First-principles data

Within hybrid DFT (HSE06), a neutral vacant iodine site (3-fold site) in rubidium sodium actinium iodide (RbNa2AcI6) [R3, no. 146] (30-site supercell, all Δμ = 0 relative to the elemental phases) (remark: doubtful: it includes the strain energy of another functional's geometry) is found to have an energy of formation of 3.84 eV.